First-principles data

formula; case; method; remark; result
lone Mo adatom on an Zn-doped Mo(110) surface (1/4 of top-layer sites substituted); -; RPBE; "the same calculation in r2SCAN+rVV10 missed its lab check on metal adatoms; the added element's arrangement is assumed"; energy of adsorption from the free atom (negative for stable adsorption) -4.588 eV
bare Ru(0001) surface; "reaction F* + BF2* → BF3 (ligand's removal by a reducing agent's fragment; following BF3 → BF2* + F*; the grafted B is bonded to one Ru of the surface), 1.01 nm² surface cell"; r²SCAN+rVV10; -; "ZPE correction to Ea 0.00 eV; ZPE correction to the reaction energy, with separated products as the final state 0.05 eV"